Formula	System	Functional	Remark	Trap charge state in equilibrium with E_F at E_v of 4H-SiC [e]	Defect charge state with the Fermi level at the conduction band edge of 4H-SiC [e]
Si vacancy with N in place of C beside it near the interface of nitrided SiO2 on the polar faces of 4H-SiC	3.2 Å into the 4H-SiC from interface 1, the Si face, (0001), of 4H-SiC against nitrided SiO2	DFT-HSE06	one site in one model; shallow levels aren't counted; the defect moves or rebonds away from this site; includes a wider rearrangement of the stack; its rebonding leaves an atom further out short of a bond; a broken-symmetry spin state	3	-3